First-principles data

r²SCAN gives Ho3GaO6 [Cmc2_1, no. 36] (T/K = 600) a 50% thermal conductivity accumulation frequency of 55 cm⁻¹ and a 90% thermal conductivity accumulation frequency of 153 cm⁻¹.